Computed values

the reaction NH* → H* + N* on Ir(111)
functional: harmonic transition-state theory on r2SCAN+rVV10//rev-vdW-DF2
remark: the same calculation in rev-vdW-DF2 missed its lab check on barriers
log10 of the forward rate constant in s⁻¹ (200 °C): 2.0
log10 of the forward rate constant in s⁻¹ (300 °C): 4.0
log10 of the forward rate constant in s⁻¹ (400 °C): 5.4
log10 of the backward rate constant in s⁻¹ (300 °C, per site at unit coverages): 3.9